Computed values

Task: estimate the r²SCAN+rVV10//rev-vdW-DF2 result for the reaction MoOCl* → MoO* + Cl* on Mo(110) (remark: the same calculation in rev-vdW-DF2 missed its lab check).
Answer: activation energy from the adsorbed reactant 0.39 eV

Q: What does r²SCAN+rVV10//rev-vdW-DF2 give for the surface reaction AlHF_ads → AlF_ads + H_ads on NiAl(110), Al/Ni termination (remark: the same calculation in rev-vdW-DF2 missed its lab check)?
A: The activation energy from the adsorbed reactant is 0.06 eV.

Q: What does optB88-vdW//rev-vdW-DF2 give for the fragmentation of adsorbed Ru(PF3) into one Ru adatom and adsorbed PF3 on Ru(0001) already carrying 5.9 P adatoms per square nanometer (surface cell area 1.02 nm²) (remark: the same calculation in rev-vdW-DF2 missed its lab check on clean surfaces' barriers; the surface itself rearranges; the barrier may be too low, as DFT didn't follow the whole path)?
A: The activation energy from the adsorbed reactant is 1.35 eV.

Q: What does optB88-vdW//rev-vdW-DF2 give for the reaction SiO* → O* + Si* on Si-terminated CoSi2(111) (remark: the same calculation in rev-vdW-DF2 missed its lab check)?
A: The activation energy from the adsorbed reactant is 1.09 eV and the TS energy vs. gas-phase reactant is -1.27 eV.

Q: What does optB88-vdW//rev-vdW-DF2 give for the reaction Ti(N(CH3)2)2(NH3)* → Ti(N(CH3)2)2(NH2)* + H* on N/Ti-terminated TiN(100) (remark: the same calculation in rev-vdW-DF2 missed its lab check; the barrier may be too low, as DFT didn't follow the whole path)?
A: The activation energy from the adsorbed reactant is 0.44 eV.

Task: estimate the rev-vdW-DF2 result for the surface reaction CH2NCH_ads → CH2NC_ads + H_ads on single-crystal Cu(111) (remark: this method missed its lab check).
Answer: activation energy from the adsorbed reactant 0.87 eV

Task: estimate the rev-vdW-DF2 result for the surface reaction CH3CH2OH_ads → CH2CH2OH_ads + H_ads on single-crystal Rh(111) (remark: this method missed its lab check).
Answer: activation energy from the adsorbed reactant 0.64 eV and TS energy vs. gas-phase reactant -0.12 eV

Task: estimate the optB88-vdW//rev-vdW-DF2 result for the reaction Ir(cod)(Cp)* → Ir(cyclo[CCHCHCHCH])(cod)* + H* on Ir(111) (cod: 1,5-cyclooctadiene) (remark: the same calculation in rev-vdW-DF2 missed its lab check; the barrier may be too low, as DFT didn't follow the whole path).
Answer: activation energy from the adsorbed reactant 0.01 eV and TS energy vs. gas-phase reactant -1.27 eV

Task: estimate the r²SCAN+rVV10//rev-vdW-DF2 result for dissociation of adsorbed SiH2CH3 into adsorbed SiHCH3 and an adsorbed H atom on Si-terminated PtSi(011) (axes b < a < c) (remark: the same calculation in rev-vdW-DF2 missed its lab check).
Answer: activation energy from the adsorbed reactant 0.69 eV

Q: What does optB88-vdW//rev-vdW-DF2 give for the breakup of surface-bound SiCl2CH3 into surface-bound SiClCH3 and Cl fragments on (021)-oriented, Si-terminated C49 TiSi2 (crystal axes chosen so that a < c < b) (remark: the same calculation in rev-vdW-DF2 missed its lab check; the saddle is mainly another motion than the bond's breaking)?
A: The activation energy from the adsorbed reactant is 0.53 eV.

Task: estimate the RPBE//rev-vdW-DF2 result for surface decomposition of CH2N* to CH2* + N* on the Si termination of Mo5Si3(110).
Answer: activation energy from the adsorbed reactant 1.41 eV

Task: estimate the optB88-vdW//rev-vdW-DF2 result for surface decomposition of CH3Br* to CH3* + Br* on the Si termination of tetragonal-phase MoSi2(112) (remark: the same calculation in rev-vdW-DF2 missed its lab check).
Answer: activation energy from the adsorbed reactant 0.50 eV and TS energy vs. gas-phase reactant 0.03 eV